compacted amorphous SiO2, reaction Si-O + H2O → Si-OH + H-O of one molecule with one Si-O bond, at one 1.62 Å bond picked as typical, with the attacked Si bonded to 4 O, and the leaving O to 2 Si at an angle of 137° to the bond by r2SCAN on r2SCAN+rVV10 geometries (remark: barely checked against measurements; the glass is a bond-switching model; other bonds change too; probably about 0.2 eV too low, to judge by coupled cluster on molecules; includes the molecule's move from another atom, where it may react more easily; the attacked bond doesn't fully break) => activation energy relative to the molecule's lowest-energy state next to the bond 2.00 eV
Si(110) with a monolayer of H (one on each outermost Si atom), etch step (*Si)(*SiH)2SiH + HBr(g) → (*SiH)2SiHBr + *SiH (HBr breaking the Si-Si back bond), 1.25 nm² cell by HSE06-D3(BJ)//r2SCAN+rVV10 with a CCSD(T) cluster correction (remark: r2SCAN+rVV10 missed its lab check on barriers) => reaction barrier measured from the adsorbed initial state 2.38 eV, transition state energy ETS referenced to the free reactants 2.22 eV, reverse barrier height 2.64 eV, overall forward barrier (maximum energy rise between any two states in reaction order) 2.38 eV